Simulation summary

formula  space group  case  theory  remark  result
a-SiC:H with 42 at.% H (modeled as Si40C44H60)  -  one CO molecule, at one cell's lowest site, centred 2.08 Å from the nearest atom of the undisturbed glass, closest contact C to H 2.01 Å  PBE0-D3(BJ) on r2SCAN+rVV10 geometries  not checked against measurements; the glass is a bond-switching model; for the intact gas, which may also react with the glass  solution energy E_sol (gas-phase reference, negative = bound) 0.25 eV
gaseous OsI  -  name: osmium monoiodide  CCSD(T)//ωB97X-D3(BJ)  not checked against measurements; includes a large, rough spin-orbit shift; not a one-electron transition, so may not be a spectrum's first strong band  IP_vert 8.07 eV
AlN(10-10) facet whose top Al atoms each carry one OH and whose top N atoms each carry one H  -  etch step *Al + *OH + HBr(g) → *Al-Br + H2O(g) (HBr turning OH into H2O), 0.93 nm² cell  HSE06-D3(BJ)//r2SCAN+rVV10  not checked against measurements; a barrierless path may exist; a higher saddle may lie on the way; the saddle covers only a later part of the step; the surface is metastable, as it has a lower form  activation energy barrier with the start of the path taken as zero 0.73 eV; transition-state energy minus the sum of the isolated reactant energies -0.22 eV
surface reaction W(CH3)(ads) + O(ads) → W(CH2)(ads) + OH(ads) on W(110)  -  -  harmonic transition-state theory on RPBE//rev-vdW-DF2  -  lg(k_f/s⁻¹) at 200 °C, site-normalised, unit coverages -5.3; lg(k_f/s⁻¹) at 300 °C, site-normalised, unit coverages -2.4; lg(k_f/s⁻¹) at 400 °C, site-normalised, unit coverages -0.3; log10 k_b (s⁻¹ per site, unit coverages) at 300 °C 10.3
(0001)-oriented β-Si3N4 with surface concentrations of 6.0 × 10¹⁴ NH2/cm² and 6.0 × 10¹⁴ NH/cm²  -  Ti atom (bonded to 4 O, and to N of the surface) of intact adsorbed Ti(OiPr)4, coverage 0.67 per nm²  PBEsol ΔSCF on r2SCAN+rVV10 geometries  its lab check passed, but had no case like this; its calibration, in a metal, may not carry over; less sure, as electrons probably drifted into a level that the hole pulls down; less sure for a transition metal in a compound  Ti 2p3/2 XPS peak position on a binding-energy scale zeroed at the adsorbate-free surface's vacuum level and calibrated with one measured line 460.84 eV
bixbyite In2O3  Ia-3  Li on In's site, C2-symmetric In site, charge -2, no free-carrier scattering, 1e20 defects/cm³  HSE06 (partly with r2SCAN force constants) + T-matrix and Boltzmann transport  the same calculation in r2SCAN missed its lab check on dopants that give free carriers; the change in the bonds probably reaches beyond the atoms calculated; rough, as an atom is too loosely held to be harmonic  average mass-only phonon-defect scattering rate at 0.5 THz 0.013 ns⁻¹; average mass-only phonon-defect scattering rate at 1 THz 0.18 ns⁻¹; average mass-only phonon-defect scattering rate at 1.5 THz 0.85 ns⁻¹; average mass-only phonon-defect scattering rate at 2 THz 2.4 ns⁻¹; average mass-only phonon-defect scattering rate at 3 THz 11 ns⁻¹; average mass-only phonon-defect scattering rate at 4 THz 35 ns⁻¹
a-InZnO (In:Zn = 5:1)  -  In atom (bonded to 6 O; 3.89 Å from the defect) at an O vacancy holding two H (charge 0; as two H on metals; the missing O was bonded to 4 In and 1 Zn; nearest metals Zn at 1.7 Å, In at 2.4 Å, In at 2.6 Å, In at 2.7 Å and In at 2.7 Å)  r²SCAN  not checked against measurements; a learned potential made the glass; with the core hole its sign may differ  initial-state In 1s core-level binding energy shift relative to the In average in the defect-free film 0.14 eV; initial-state In 1s core-level binding energy shift relative to the same atom in the defect-free structure 0.01 eV
gaseous SnH2Ph  -  name: dihydrido(phenyl)tin  CCSD(T)//ωB97X-D3(BJ)  not checked against measurements  IP_vert 7.51 eV; adiabatic IP 6.78 eV; vertical electron affinity (VEA) 1.43 eV; EA (adiabatic) 2.04 eV; vertical photodetachment energy of the anion 2.52 eV
zincblende GeSi  -  copper substituting for silicon (CuSi)  DD-RSH-CAM  a charge may not be stable; a lower state may be missing; a further charge may be stable; this method missed its lab check  lowest value of q among the stable charge states -2 e
calcium-doped TiO2 anatase with interstitial hydrogen (1 Ca in place of Ti and 2 H_int in 8 formula units)  -  lowest arrangement found, stress-free, space group P1, the ideal anatase cell's axes a ≤ b  GGA-PBEsol  not checked against measurements  unit-cell dimension a 3.720 Å; lattice parameter b 3.807 Å; lattice parameter c 10.247 Å; volume per formula unit 36.28 Å^3; maximum angular distortion of the unit cell from 90° 0.6 degrees
saddle point for the gas-phase MoO2I2 + H → MoO2I + HI abstraction reaction  -  doublet path  ωB97X-D3(BJ)  -  absolute value of the imaginary frequency 44 1/cm; d(Mo–H) of the additional bond between the reactants 1.89 Å; Mo–H Mayer BO (additional inter-reactant bond) 0.37; d(I–H) of the additional bond between the reactants 2.27 Å; I–H Mayer BO (additional inter-reactant bond) 0.14; sum of Hirshfeld charges on the atoms of the first reactant -0.03 e
NiSi  No. 62  random distribution of silicon vacancies, 12.0 per 100 lattice sites, or 24% of the Si sites, atoms at rest, averaged over directions  r2SCAN + Kubo-Greenwood on PBEsol geometries  not checked against measurements; the lattice partly rebuilt itself on relaxing; a cell changed shape, which a film might not allow  residual resistivity ρ_0 157 micro-ohm cm; ρ_res/c (c = defect concentration) 13 μΩ cm per % of sites
substitutional F on the O site in amorphous In-Zn-O (In:Zn = 1:1)  -  -  r²SCAN  a learned potential made the glass; not checked against measurements; some sites trap no further electrons; some of its traps are shallow in r2SCAN, and may ionise in a larger cell  transition energy E(+1/-1), standard deviation over sites 0.56 eV
monoclinic HfO2  P21/c  N on O's site next to N on O's site, charge +2, spin 1, on the O site with 3 Hf at a mean 2.08 Å and the O site with 3 Hf at a mean 2.08 Å, about C1 symmetry, nucleus: N with 1 N at 1.27 Å and 2 Hf at 2.22 to 2.26 Å, part of the defect and with the most spin  PBEsol on HSE06 geometries  -  ¹⁴N isotropic hyperfine coupling constant 8.22 MHz; ¹⁴N dipolar HFCC A_dip (A∥ = A_iso + 2A_dip) -10.3 MHz; atomic spin population (Voronoi partitioning) 0.799 electrons
Pca2₁ Hf0.5Zr0.5O2 with 6.25% Ti on the cation sites  -  (001) film at -3% biaxial strain, one quasi-random Hf15Zr15Ti2O64 cell, uniform polarization reversal with oxygen crossing the cation planes, through Pbcm  GGA-PBEsol  not checked against measurements  activation barrier for ferroelectric switching 96.1 meV per formula unit; ΔE between final and initial polarization states, E_final − E_initial, with dopants kept on their original sites 0.4 meV per formula unit; half of the polarisation reversal 2P_s along the c-axis 64.5 μC cm⁻²
RhSi(010)  No. 62  axes: 5.6 × 3.1 × 6.4 Å  optB88-vdW//rev-vdW-DF2  not checked against measurements  WF 5.00 eV